First-principles data

Task: estimate the HSE result for rhombohedral rubidium hexafluorobromate(11-20) surface in R-3m, rhombohedral (7.8 Å thick film).
Answer: EA 3.7 eV

Task: estimate the r²SCAN+D4 result for the As_Se defect (site 5 of 5) in trigonal Cd3Mg3Se5Te in P3m1, trigonal (1 out of 20) (remark: doubtful).
Answer: total magnetic moment per cell 0.929 Bohr magnetons

Q: What does r²SCAN give for ZrTa3Nb4 in P4/mmm?
A: The lattice constant a is 4.709 Å and the lattice constant c is 6.693 Å.

Q: What does r²SCAN give for a neutral In-on-La antisite (10-fold site) in La4Zn2In in R-3m (28-atom cell, from the pure elements)?
A: The formation energy is 0.1 eV.

Q: What does HSE give for hexagonal Al2Ag3Au3(10-10) surface in P-62m, hexagonal (6.3 Å thick film) (remark: doubtful)?
A: The vacuum work function is 4.5 eV.

Task: estimate the GGA-PBEsol result for rhombohedral GaAg2Ca4(0001) surface in R-3m, rhombohedral (8.3 Å thick film).
Answer: vacuum work function 2.7 eV

Task: estimate the DFT-LDA result for CrB-type nickel monoboride.
Answer: N(E) within ~0.4 eV of EF 0.316 states/eV per atom

Task: estimate the r²SCAN+D3(BJ) result for tetragonal Cd5S2Se3 in I-4m2, tetragonal.
Answer: E_form -0.8 eV per atom